With DD-PBE0 on HSE06 geometries, we obtain for a Pt_C center in cubic diamond (C) (charge -1, spin 3/2, about Td symmetry, nucleus: C with 4 C at 1.54 Å, 4.62 Å from the atom with the most spin, mean of 4 alike) an isotropic ¹³C hyperfine coupling a of 2.48 MHz, an axial ¹³C hyperfine coupling b (A∥ = a + 2b) of 0.13 MHz and a net spin on the atom (in its Voronoi cell) of 0.002 electrons.
Calculations on Mg on Si's site in 3C-SiC [F-43m] (3C polytype, charge +1, spin 3/2, about Td symmetry, nucleus: C with 3 Si at 1.86 Å and 1 Mg at 2.13 Å, with the most spin, mean of 4 alike) with DD-PBE0 on HSE06 geometries yield an isotropic ¹³C hyperfine coupling a of 10.6 MHz, an axial ¹³C hyperfine coupling b (A∥ = a + 2b) of 13.8 MHz and a net spin on the atom (in its Voronoi cell) of 0.447 electrons.